Computed values

At the PBEsol + defect scattering theory level, TiSi in Pnma (remark: not checked against measurements; this defect holds the excess only above a site fraction of about 6e-11 at 400 °C; only the initial slope, as a whole at.% may add far less; it's magnetic in only some functionals) shows a residual resistivity per at.% of excess Ti (dilute limit, with Ti on Si's site as the compensating defect) of 155 μΩ cm.